{"formula": "2H delafossite CuYO₂", "experimental value": "CuYO2 (phase not stated): optical gap = 3.5 eV", "xc": "HISS", "theoretical band gap [eV]": 4.54}
{"formula": "Al₅Ni₂CoRu₂ (110) surface", "sg": "P4mm, #99", "case": "8.3 Å thick film", "xc": "PBEsol", "theoretical band gap [eV]": 0.00}